Computed values

DFT (PBE) gives LaSiGeTaO8 (I-4m2) an average volume per atom of 12.6 A^3/atom.

DFT (PBE) predicts that SrSc2ZrO6 (R32) has a calculated E_gap of 3.15 eV.

DFT (PBE) predicts that SiGe3O8 (Immm) has a CBM effective mass of 0.28 m₀.

PBE+U predicts that Ba6ZnV2O12 (C2/m) has a lattice constant a of 17.37 angstrom, a cell length b of 5.772 angstrom, a c of 7.173 angstrom and a cell angle beta (conventional cell) of 113.8 deg.

Experimentally, unstrained GaN (zincblende, F-43m) has a band gap of 3.3 eV (low temperature). TASK predicts that zinc-blende gallium nitride (F-43m) (with the lattice vectors of AlN) has a calculated E_gap of 3.53 eV.

PBE+D3(BJ) gives BaAl4 (I4/mmm) (at 4 GPa) an average volume per atom of 21.5 A^3/atom.

Experimentally, Ru (P63/mmc) has a bulk modulus of 320.8 GPa (298 K, isothermal). DFT (PBE) gives face-centered cubic ruthenium a compression modulus of 307 GPa.

DFT (PBE) predicts that cubic double perovskite lead scandium tantalate has a CBM effective mass of 0.28 m₀.

MACE-MPA-0 (machine-learned potential) gives ZrGeSi (P2) (at 8 gigapascals) an average volume per atom of 16.2 A^3/atom.

DFT (PBEsol) predicts that MnFeNi6 (P4/mmm) (+0.5% (100) biaxial strain) has a near-Fermi-level density of states (DOS, window half-width ≈ 0.2 eV) of 0.761 states/eV per atom, a near-EF spin polarization of -33.94 %, a maximum spin magnetic moment on a single atom of 3.215 μ_B, a strain energy Es of 0.473 meV per atom and an avg. in-plane stress (+ = tension) of 1.362 GPa.

EAM (force field) gives ZrAg5 (F-43m) an average volume per atom of 18.3 A^3/atom.

PBE+U predicts that Rb2Cr2Sb2O7 (C2/m) has a formation energy of -1.89 eV per atom.

DFT (PBE) predicts that K5AgS3 (P-62m) (+1% (0001) biaxial strain) has a CBM effective mass of 0.31 m₀.

DFT (LDA) predicts that Nb2WMo (P2/m) (-2.4% (100) biaxial strain) has an average volume per atom of 15.7 A^3/atom.

DFT (r2SCAN) gives rock-salt tantalum carbide (Fm-3m) a near-Fermi-level density of states (DOS, window half-width ≈ 0.2 eV) of 0.303 states/eV per atom and a ⟨vF⟩ of 9.990 10⁵ m/s.

DFT (LDA) gives titanium orthosilicate (Cmmm) (+3% (001) biaxial strain) an average volume per atom of 9.3 A^3/atom.

PBE+U predicts that BaNi2Nb2O9 (Cmc21) has a formation energy of -2.26 eV per atom.

GFN1-xTB (tight binding) predicts that InGa3Al2P6 (Cm) (+1.6% (100) biaxial strain) has a strain energy Es of 5.059 meV per atom and an avg. in-plane stress (+ = tension) of 2.204 GPa.

WC predicts that alpha-quartz germanium dioxide (-0.75% [1-100] uniaxial strain) (remark: doubtful) has a hole effective mass (harmonic mean over directions) of 7.620 m₀.

DFT (LDA) gives CaAgGaSb2 (P3m1) (+2% (0001) biaxial strain) a calculated E_gap of 0.00 eV.

r2SCAN+rVV10 predicts that BiSb (P21/m) (remark: doubtful: it includes the strain energy of another functional's geometry) has a formation energy of 0.01 eV per atom.

DFT (PBEsol) predicts that MoZr5N6 (P-6m2) has an average volume per atom of 11.4 A^3/atom.

DFT (r2SCAN) predicts that HgCdSeTe (I-4m2) has an average volume per atom of 32.3 A^3/atom.

DFT (PBE) gives In2Ag3Bi2 (C2/m) a formation energy of 0.08 eV per atom.

DFT (PBE) gives HfZrTi2O8 (I-4) (+1.2% biaxial strain in the (001) plane) an ε⊥ (normal to the (001) plane) of -0.902 %.

PW91 predicts that Ru6Ge2Si (P-6) (+1% biaxial (0001) strain at constant perpendicular cell length) has a calculated E_gap of 0.00 eV.

When TiAl (phase not stated) is measured, the band gap is 0 eV (metallic, no gap). DFT (PBEsol) predicts that titanium aluminide (I41/amd) has a calculated E_gap of 0.00 eV.

RPBE predicts that MnCoPt3Pd3 (P-4m2) has a net magnetization of 0.97 μ_B/atom.

PBE+D3(BJ) predicts that InAl2P3 (P3m1) ([0001], [1-100] shear strain component = +3.6%) has a CBM effective mass of 0.37 m₀.

SevenNet-l3i5 (machine-learned potential) gives NiFe (C2/m) (-0.75% (001) biaxial strain) a strain energy Es of 0.651 meV per atom and an avg. in-plane stress (+ = tension) of -1.223 GPa.

DFT (PBEsol) gives In4GaAs5 (R3m) a lowest zone-centre optic mode frequency (negative when imaginary) of 31.40 cm-1.

LAK predicts that WVSe4 (P-6m2) (-0.75% [1-100] uniaxial strain) has a net magnetization of 0.16 μ_B/atom.